First-principles data

IrRu₅Nb₄ (P-1, no. 2), (100) face, 8.9 Å film / optB86b-vdW / DOS near EF (about ±0.2 eV) 0.758 states/eV per atom
In₄Ni₄Ca₃ (I-43m, no. 217), (001) face, 11.5 Å film / DFT-LDA / DOS near EF (about ±0.2 eV) 0.706 states/eV per atom
Ga₂Ni₃Sc (P6₃/mmc, no. 194), (10-10) face, 7.0 Å film / r²SCAN+rVV10 / DOS near EF (about ±0.2 eV) 0.757 states/eV per atom
AgAuYCa (F-43m, no. 216), (110) face, 10.1 Å film / DFT (PBEsol) / DOS near EF (about ±0.2 eV) 0.757 states/eV per atom
Y₂MgS₃, slab model of the (100) surface, about 8 Å thick ({110} on the underlying cubic axes), with Sc for the outermost Y / r2SCAN meta-GGA / DOS near EF (about ±0.2 eV) 0.537 states/eV per atom
RhIr2Te6 (C2/m), (100) surface, 10.0 Å film / WC / DOS near EF (about ±0.2 eV) 0.507 states/eV per atom
InAgNi₂ (P-3m1, no. 164), (10-10) face, 14.6 Å film / HSE06 hybrid DFT / DOS near EF (about ±0.2 eV) 0.348 states/eV per atom
Ta4W, (100) film, about 7 Å thick ({210} on the underlying cubic axes), with V for the outermost Ta / r2SCAN meta-GGA / DOS near EF (about ±0.2 eV) 1.065 states/eV per atom
ordered Mg₀.₂Zn₀.₈Pt (P4/mmm, no. 123), (101) face, 8.5 Å film / DFT-LDA / DOS near EF (about ±0.2 eV) 0.319 states/eV per atom
Sn₂Ag₅Pd (P3m1, no. 156) / HSE06 hybrid DFT / DOS near EF (about ±0.2 eV) 0.288 states/eV per atom
Au₄TiMg, slab model of the (010) surface, about 9 Å thick ({001} on the underlying tetragonal axes), with Ag for the outermost Au / r2SCAN meta-GGA / DOS near EF (about ±0.2 eV) 0.707 states/eV per atom
Mn2AlSi (I4/mmm), (100) surface, 7.5 Å film / DFT (PBEsol) / DOS near EF (about ±0.2 eV) 0.742 states/eV per atom / near-EF spin polarization -10.92 % / max. atomic spin moment ms 2.692 Bohr magnetons
Al₃PdCa₃Ge₂ (P-62m, no. 189), (10-10) face, 6.0 Å film / DFT (PBEsol) (remark: doubtful) / DOS near EF (about ±0.2 eV) 0.998 states/eV per atom
Pd₂ScY (P4/mmm, no. 123) / r²SCAN+rVV10 / DOS near EF (about ±0.2 eV) 0.599 states/eV per atom / average band velocity magnitude at EF 6.225 10⁵ m/s
Hg₂Ca (P6/mmm, no. 191), (11-20) face, 9.8 Å film / BLYP (remark: doubtful) / DOS near EF (about ±0.2 eV) 0.608 states/eV per atom
Al₂Cu₂Ca (I4/mmm, no. 139), (100) face, 6.2 Å film / DFT (PBEsol) (remark: doubtful) / DOS near EF (about ±0.2 eV) 0.578 states/eV per atom